Computed values

Task: estimate the PBE0-D3(BJ)//ωB97X-D3(BJ) result for gaseous BiH2 (name: bismuth dihydride) (remark: not checked against measurements).
Answer: VIE 8.24 eV, EA (vertical) 1.23 eV, electron affinity (adiabatic) 1.26 eV and first VDE of the corresponding monoanion 1.25 eV

Q: What does ωB97M-V//ωB97X-D3(BJ) give for gaseous MoI4 (name: molybdenum tetraiodide) (remark: not checked against measurements; unsure, as CCSD(T) disagrees)?
A: The VIE is 8.19 eV and the IP_ad is 8.21 eV.

Q: What does r2SCAN-D4//ωB97X-D3(BJ) give for gaseous ZnPh2 (name: diphenylzinc) (remark: not checked against measurements; an electronic state is unsure)?
A: The VIE is 8.30 eV.

Q: What does B2GP-PLYP-D3(BJ)//ωB97X-D3(BJ) give for gaseous EtCp (name: ethylcyclopentadienyl radical) (remark: not checked against measurements)?
A: The VIE is 8.01 eV, the EA (vertical) is 1.47 eV and the first VDE of the corresponding monoanion is 1.92 eV.

Task: estimate the CCSD(T)//ωB97X-D3(BJ) result for gaseous Ta(SH)4 (name: tetrakis(sulfanyl)tantalum) (remark: not checked against measurements).
Answer: VIE 7.27 eV, IP_ad 6.83 eV and EA (vertical) 1.30 eV

Q: What does PBE0-D3(BJ)//ωB97X-D3(BJ) give for gaseous RuCl3(OH) (name: trichloro(hydroxo)ruthenium) (remark: not checked against measurements)?
A: The VIE is 9.41 eV, the IP_ad is 9.28 eV, the EA (vertical) is 2.59 eV, the electron affinity (adiabatic) is 3.86 eV and the first VDE of the corresponding monoanion is 4.24 eV.

Task: estimate the r2SCAN-D4//ωB97X-D3(BJ) result for gaseous TeCl(SMe) (name: chloro(methanethiolato)tellurium) (remark: not checked against measurements).
Answer: VIE 8.36 eV, IP_ad 8.14 eV, EA (vertical) 0.61 eV, electron affinity (adiabatic) 1.96 eV and first VDE of the corresponding monoanion 3.03 eV

Q: What does PBE0-D3(BJ)//ωB97X-D3(BJ) give for gaseous MoH2Cl3 (name: trichlorodihydridomolybdenum) (remark: not checked against measurements)?
A: The VIE is 9.01 eV, the first adiabatic ionization energy (cation relaxes to a rearranged structure) is 8.36 eV, the EA (vertical) is 1.87 eV, the electron affinity (adiabatic) is 2.56 eV and the first VDE of the corresponding monoanion is 3.30 eV.

Task: estimate the ωB97M-V//ωB97X-D3(BJ) result for gaseous ZrF4(NMe3) (name: tetrafluoro(trimethylamine)zirconium) (remark: not checked against measurements).
Answer: VIE 10.70 eV and IE_ad (cation made up of loosely associated fragments) 8.65 eV

Task: estimate the CCSD(T)//ωB97X-D3(BJ) result for gaseous NbOF (name: fluorooxoniobium) (remark: not checked against measurements).
Answer: VIE 8.01 eV, IP_ad 7.98 eV and EA (vertical) 1.32 eV

Q: What does CCSD(T)//ωB97X-D3(BJ) give for gaseous Sb(NMe2)2 (name: bis(dimethylamido)antimony) (remark: not checked against measurements)?
A: The VIE is 6.26 eV, the IP_ad is 5.94 eV, the EA (vertical) is 0.64 eV, the electron affinity (adiabatic) is 1.16 eV and the first VDE of the corresponding monoanion is 1.36 eV.

Q: What does r2SCAN-D4//ωB97X-D3(BJ) give for gaseous NiI (name: nickel monoiodide) (remark: not checked against measurements; the double hybrid and the other functionals disagree; includes a large, rough spin-orbit shift)?
A: The VIE is 8.12 eV.

Q: What does B2GP-PLYP-D3(BJ)//ωB97X-D3(BJ) give for gaseous SiBr4 (name: silicon tetrabromide)?
A: The VIE is 10.60 eV and the IP_ad is 10.27 eV.

Task: estimate the r2SCAN-D4//ωB97X-D3(BJ) result for gaseous BH3(NH3) (name: amminetrihydridoboron) (remark: not checked against measurements).
Answer: VIE 10.38 eV and IP_ad 8.94 eV

Q: What does ωB97M-V//ωB97X-D3(BJ) give for gaseous Rh(acac)3 (name: tris(acetylacetonato)rhodium) (remark: not checked against measurements)?
A: The VIE is 7.80 eV, the IP_ad is 7.52 eV, the electron affinity (adiabatic) is 0.76 eV and the first VDE of the corresponding monoanion is 2.14 eV.

Q: What does r2SCAN-D4//ωB97X-D3(BJ) give for gaseous GaMe(NH2)2 (name: diamido(methyl)gallium) (remark: this method's mean absolute error is over its lab check's limit)?
A: The VIE is 8.40 eV.

Q: What does ωB97M-V//ωB97X-D3(BJ) give for gaseous Mo(NtBu)(NMe2) (name: (tert-butylimido)(dimethylamido)molybdenum) (remark: not checked against measurements)?
A: The VIE is 6.96 eV, the EA (vertical) is 0.77 eV, the electron affinity (adiabatic) is 0.88 eV and the first VDE of the corresponding monoanion is 0.88 eV.

Task: estimate the r2SCAN-D4//ωB97X-D3(BJ) result for gaseous SnF4(OH2) (name: aquatetrafluorotin) (remark: not checked against measurements).
Answer: VIE 12.74 eV, EA (vertical) 0.86 eV, EA_ad (anion is a loosely bound fragment complex) 2.30 eV and vertical detachment energy of the anion (weakly bound fragments) 4.43 eV

Task: estimate the r2SCAN-D4//ωB97X-D3(BJ) result for gaseous HfCl3(OiPr) (name: trichloro(isopropoxo)hafnium) (remark: not checked against measurements).
Answer: VIE 10.15 eV, IP_ad 9.81 eV, electron affinity (adiabatic) 0.60 eV and first VDE of the corresponding monoanion 2.06 eV

Q: What does CCSD(T)//ωB97X-D3(BJ) give for gaseous Ga(OH)2 (name: dihydroxogallium) (remark: not checked against measurements)?
A: The VIE is 8.72 eV, the IP_ad is 7.77 eV, the EA (vertical) is 1.65 eV, the electron affinity (adiabatic) is 2.10 eV and the first VDE of the corresponding monoanion is 2.55 eV.

Q: What does r2SCAN-D4//ωB97X-D3(BJ) give for gaseous MoOCl2 (name: dichlorooxomolybdenum) (remark: not checked against measurements)?
A: The VIE is 9.23 eV, the IP_ad is 8.97 eV, the EA (vertical) is 1.80 eV, the electron affinity (adiabatic) is 1.91 eV and the first VDE of the corresponding monoanion is 1.97 eV.

Task: estimate the ωB97M-V//ωB97X-D3(BJ) result for gaseous TiCl2(NH2) (name: amidodichlorotitanium) (remark: not checked against measurements).
Answer: VIE 8.49 eV, IP_ad 8.26 eV, EA (vertical) 0.84 eV, electron affinity (adiabatic) 1.32 eV and first VDE of the corresponding monoanion 1.87 eV

Task: estimate the ωB97M-V//ωB97X-D3(BJ) result for gaseous CF3CF=CH2 (name: 2,3,3,3-tetrafluoropropene).
Answer: VIE 11.10 eV and IP_ad 10.64 eV

Task: estimate the B2GP-PLYP-D3(BJ)//ωB97X-D3(BJ) result for gaseous ZnEt(NEt2) (name: (diethylamido)(ethyl)zinc) (remark: not checked against measurements).
Answer: VIE 7.35 eV and IP_ad 7.13 eV